At the PBEsol on HSE06 geometries level, B on Ga's site next to O on As's site in zinc-blende GaAs (F-43m) (charge 0, spin 1/2, about C3v symmetry, nucleus: Ga with 4 As at 2.45 to 2.46 Å, 6.51 Å from the atom with the most spin, mean of 3 alike) (remark: this charge is never the stable one) shows a net spin on the atom (in its Voronoi cell) of 0.003 electrons.

According to DD-PBE0 on HSE06 geometries, the gold-selenium pair (AuSi–SeSi) in Si (charge +1, spin 1, about C3v symmetry, nucleus: Se with 3 Si at 2.42 to 2.43 Å and 1 Au at 2.74 Å, part of the defect, 2.74 Å from the atom with the most spin) (remark: the ground state is unsure) has a net spin on the atom (in its Voronoi cell) of 0.018 electrons.

According to DD-PBE0 on HSE06 geometries, the lanthanum-tungsten pair (LaHf–WHf) in monoclinic HfO2 (charge +2, spin 1/2, about C1 symmetry, nucleus: La with 7 O at 2.30 to 2.42 Å, part of the defect, 4.38 Å from the atom with the most spin) has a net spin on the atom (in its Voronoi cell) of 0.022 electrons.

According to r2SCAN on HSE06 geometries, the fluorine-silicon pair (FO–SiHf) in hafnon (HfSiO4) (charge 0, spin 1/2, about C1 symmetry, nucleus: F with 1 Si at 1.62 Å and 1 Hf at 2.43 Å, part of the defect, 2.78 Å from the atom with the most spin) has a net spin on the atom (in its Voronoi cell) of 0.040 electrons.

According to HSE06, Ir on Ti's site in rutile TiO2 (P42/mnm) (charge +3, spin 1, about D2h symmetry, nucleus: Ti with 6 O at 1.84 to 2.10 Å, 3.08 Å from the atom with the most spin, mean of 2 alike) (remark: the ground state is unsure) has a net spin on the atom (in its Voronoi cell) of -0.001 electrons, a net s spin on the atom (in its PAW sphere) of 0.002 electrons, a net p spin on the atom (in its PAW sphere) of 0.005 electrons and a net d spin on the atom (in its PAW sphere) of -0.007 electrons.

At the HSE06 level, Zn on Y's site in cubic Y2O3 (Ia-3) (charge +2, spin 3/2, on the Y site with 6 O at a mean 2.28 Å, about C3 symmetry, nucleus: Y with 6 O at 2.21 to 2.36 Å, 2.31 Å from the atom with the most spin, mean of 3 alike) (remark: a lower, rearranged state exists; the ground state is unsure) shows a net spin on the atom (in its Voronoi cell) of -0.008 electrons, a net s spin on the atom (in its PAW sphere) of -0.001 electrons, a net p spin on the atom (in its PAW sphere) of -0.005 electrons, a net d spin on the atom (in its PAW sphere) of -0.010 electrons and a net f spin on the atom (in its PAW sphere) of 0.001 electrons.

At the DD-PBE0 on HSE06 geometries level, the silicon-vacancy pair (SiLa–VO) in hexagonal La2O3 (charge +2, spin 1/2, on the O site with 6 La at a mean 2.73 Å, about Cs symmetry, nucleus: La with 6 O at 2.35 to 2.71 Å, with the most spin) shows a net spin on the atom (in its Voronoi cell) of 0.194 electrons.

At the PBEsol on HSE06 geometries level, the aluminum-sulfur pair (AlSi–SO) in α-quartz SiO2 (charge +2, spin 1/2, about C1 symmetry, nucleus: Si with 3 O at 1.58 to 1.59 Å and 1 S at 2.35 Å, 2.35 Å from the atom with the most spin) shows a net spin on the atom (in its Voronoi cell) of 0.003 electrons.

At the r2SCAN on HSE06 geometries level, the chlorine-nitrogen pair (ClC–NC) in 4H-SiC (P6_3mc) (4H polytype, charge -1, spin 1/2, on the hexagonal site of C and the hexagonal site of C, about C1 symmetry, nucleus: Si with 4 C at 1.88 to 1.90 Å, 2.68 Å from the atom with the most spin) shows a net spin on the atom (in its Voronoi cell) of 0.060 electrons.

According to DD-PBE0 on HSE06 geometries, selenium at the silicon position (SeSi) in zincblende Si0.5Ge0.5 (an ordered alloy, charge +1, spin 1/2, about Td symmetry, nucleus: Ge with 4 Si at 2.40 Å, 3.78 Å from the atom with the most spin, mean of 12 alike) has a net spin on the atom (in its Voronoi cell) of 0.009 electrons.

According to DD-PBE0 on HSE06 geometries, the lanthanum-titanium pair (LaZr–TiZr) in monoclinic ZrO2 (charge -2, spin 1/2, about C1 symmetry, nucleus: Zr with 7 O at 2.05 to 2.32 Å, 3.55 Å from the atom with the most spin) has a net spin on the atom (in its Voronoi cell) of 0.004 electrons.

According to DD-PBE0 on HSE06 geometries, the calcium-manganese pair (CaGa–MnGa) in GaN (charge -1, spin 2, about Cs symmetry, nucleus: Ga with 4 N at 1.94 to 1.95 Å, 3.12 Å from the atom with the most spin, mean of 2 alike) has a net spin on the atom (in its Voronoi cell) of 0.004 electrons.

According to PBEsol on HSE06 geometries, the titanium-yttrium pair (TiHf–YHf) in ordered Hf0.5Zr0.5O2 (Pc) (polar orthorhombic phase, Hf and Zr in alternate (001) planes, charge 0, spin 1/2, about C1 symmetry, nucleus: Hf with 7 O at 2.09 to 2.21 Å, 2.13 Å from the atom with the most spin) (remark: a lower, rearranged state exists) has a net spin on the atom (in its Voronoi cell) of -0.006 electrons.

At the PBEsol on HSE06 geometries level, Cu on Ga's site in zinc-blende GaP (F-43m) (charge 0, spin 1, about C3v symmetry, nucleus: P with 4 Ga at 2.36 to 2.37 Å, 5.98 Å from the atom with the most spin, mean of 3 alike) (remark: sensitive to the k-mesh) shows a net spin on the atom (in its Voronoi cell) of 0.021 electrons.

According to r2SCAN on HSE06 geometries, the calcium-magnesium pair (CaAl–MgAl) in AlN (charge 0, spin 1, about Cs symmetry, nucleus: N with 4 Al at 1.86 to 1.90 Å, 2.79 Å from the atom with the most spin, mean of 2 alike) (remark: the ground state is unsure) has a net spin on the atom (in its Voronoi cell) of 0.065 electrons.

At the DD-PBE0 on HSE06 geometries level, the aluminum-gallium pair (AlSn–GaSn) in rutile SnO2 (P4_2/mnm) (charge -1, spin 1/2, about Cs symmetry, nucleus: Sn with 6 O at 2.04 to 2.19 Å, 2.19 Å from the atom with the most spin) shows a net spin on the atom (in its Voronoi cell) of -0.006 electrons.

At the HSE06 level, cadmium on a lattice site (CdGe) in Ge (at the measured lattice, charge -1, spin 1/2, about Cs symmetry, nucleus: Ge with 3 Ge at 2.42 to 2.43 Å and 1 Cd at 2.58 Å, with the most spin) (remark: probably depends on the cell's size; sensitive to the k-mesh) shows a net spin on the atom (in its Voronoi cell) of 0.209 electrons, a net s spin on the atom (in its PAW sphere) of 0.011 electrons, a net p spin on the atom (in its PAW sphere) of 0.116 electrons and a net d spin on the atom (in its PAW sphere) of 0.001 electrons.

According to DD-PBE0 on HSE06 geometries, osmium at the aluminum position (OsAl) in alpha-Al2O3 (R-3c) (charge +3, spin 1, about C1 symmetry, nucleus: Os with 6 O at 1.83 to 1.96 Å, part of the defect and with the most spin) has a net spin on the atom (in its Voronoi cell) of 1.345 electrons.

According to HSE06, a silver interstitial (Ag_i) in β-Si3N4 (P6_3/m) (charge -2, spin 1/2, about Cs symmetry, nucleus: Si with 4 N at 1.69 to 1.75 Å, 3.2 Å from the atom with the most spin, mean of 2 alike) (remark: this charge is never the stable one) has a net spin on the atom (in its Voronoi cell) of 0.009 electrons, a net s spin on the atom (in its PAW sphere) of 0.004 electrons, a net p spin on the atom (in its PAW sphere) of 0.005 electrons and a net d spin on the atom (in its PAW sphere) of 0.001 electrons.

At the r2SCAN on HSE06 geometries level, Li on C's site in C (Fd-3m) (charge -1, spin 1, about Cs symmetry, nucleus: C with 4 C at 1.49 to 1.55 Å, 1.49 Å from the atom with the most spin, mean of 2 alike) shows a net spin on the atom (in its Voronoi cell) of -0.002 electrons.

According to PBEsol on HSE06 geometries, lanthanum at the zirconium position (LaZr) in zircon-type ZrSiO4 (charge 0, spin 1/2, about C1 symmetry, nucleus: La with 8 O at 2.32 to 2.48 Å, part of the defect, 4.87 Å from the atom with the most spin) (remark: the defect's images may have set the spin's place) has a net spin on the atom (in its Voronoi cell) of 0.007 electrons.